{"compound": "interstitial O in amorphous In-Ga-Zn-O with an In:Ga:Zn atomic ratio of 3:1:2", "system": "at a site where it rests at charge 0 as a peroxide ion, with O bonded to Ga at 1.92 Å, Zn at 1.98 Å, and O bonded to Ga at 2.02 Å, Ga at 2.09 Å", "method": "DFT (r2SCAN)", "remark": "a learned potential made the glass; not checked against measurements, and a related check on crystals missed; a single hole may be bound too weakly; one site in one model", "effective electron correlation energy (U) [eV]": -0.68}
{"compound": "an interstitial O2 molecule in amorphous In-Zn oxide (In:Zn = 1:3)", "system": "at a site beside a void where it rests at charge 0 as a triplet O2 molecule, with O bonded to no metal, and O bonded to Zn at 2.30 Å", "method": "DFT (r2SCAN)", "remark": "a learned potential made the glass; not checked against measurements, and a related check on crystals missed; one site in one model", "effective electron correlation energy (U) [eV]": 0.21}
{"compound": "substitutional nitrogen impurity (N_O) in amorphous In-Ga-Zn-O of composition In:Ga:Zn = 1:1:2", "system": "at an O site originally bonded to In at 2.04 Å, Zn at 2.07 Å, Zn at 2.10 Å, In at 2.17 Å", "method": "DFT (r2SCAN)", "remark": "a learned potential made the glass; not checked against measurements, and a related check on crystals missed; a single hole may be bound too weakly; one site in one model", "effective electron correlation energy (U) [eV]": -0.12}
{"compound": "interstitial oxygen in low-density amorphous InGaZnO4 (5.24 g/cm³)", "system": "at a site where it rests at charge 0 as a peroxide ion, with O bonded to Ga at 1.86 Å, In at 2.18 Å, and O bonded to Zn at 2.02 Å, In at 2.18 Å", "method": "DD-PBE0", "remark": "a learned potential made the glass; not checked against measurements, and a related check on crystals missed; a single hole may be bound too weakly; one site in one model", "effective electron correlation energy (U) [eV]": -0.73}
{"compound": "interstitial H near the interface of amorphous Al2O3 on amorphous InGaZnO4", "system": "0.1 Å into the amorphous Al2O3 from interface 2, bonded to 1 O at charge +1, bonded to 1 Ga at charge -1", "method": "HISS", "remark": "one site in one model; the H stays a proton, with its electrons on the stack's own atoms; its depth differs with its charge; the same calculation in HSE06 missed its lab check", "disproportionation energy U_eff for 2 D^q → D^(q+1) + D^(q−1), q = 0 [eV]": -2.66}
{"compound": "oxygen vacancy near the a-SiO2/a-InGaZnO4 interface (model 2)", "system": "0.5 Å into the amorphous SiO2 from interface 2, at a site bonded to 1 Si + 2 Zn", "method": "HISS", "remark": "one site in one model; includes a wider rearrangement of the stack; not converged with the cell's size; the same calculation in HSE06 missed its lab check", "disproportionation energy U_eff for 2 D^q → D^(q+1) + D^(q−1), q = +1 [eV]": -0.68}
{"compound": "H interstitial near the Si3N4–Si(001) interface", "system": "1.0 Å into the Si from interface 1, bonded to 1 N at charge +1, bonded to 1 Si at charge -1", "method": "HISS", "remark": "one site in one model; the same calculation in HSE06 missed its lab check", "disproportionation energy U_eff for 2 D^q → D^(q+1) + D^(q−1), q = 0 [eV]": -0.42}
{"compound": "H_i near the a-HfO2/a-In3GaZn2O8 interface", "system": "6.2 Å into the amorphous HfO2 from interface 2, bonded to 1 O at charge +1, bonded to 3 Hf at charge -1", "method": "HISS", "remark": "one site in one model; the H stays a proton, with its electrons on the stack's own atoms; a charge may be bound only by the small cell; the same calculation in HSE06 missed its lab check", "disproportionation energy U_eff for 2 D^q → D^(q+1) + D^(q−1), q = 0 [eV]": -4.27}